Computed values

Within rigid-ion Morse (force field), LiNbO3-type manganese metastannate (remark: not the ground state) is found to have a bulk modulus K of 166 GPa. Experiment gives MnSnO3 (perovskite, Pnma) a bulk modulus of 196 GPa (powder, isothermal, high-pressure phase, extrapolated to zero pressure, K' assumed 4, diamond anvil cell XRD). Within SevenNet-0 (machine-learned potential), In8P3As2Sb3 [Pm] is found to have a bulk modulus K of 41 GPa. KBa4Sb3O [I4/mcm] was studied in r2SCAN+D3(BJ)-ATM, where its bulk modulus K equals 29 GPa. KAg2BN2 [I4/mmm] was studied in LDA, where its bulk modulus K equals 95 GPa.